Simulation summary

Q: What does GFN1-xTB (tight binding) give for Ga2AlAs3 [P3m1]?
A: The mean atomic volume is 23.2 A^3/atom.

Q: What does r2SCAN+SOC give for Zr3Ti4N7 [C2/m] (+1.6% uniaxial strain along [001])?
A: The electronic DOS in a window of about ±0.4 eV centered on the Fermi energy is 0.399 states/eV per atom.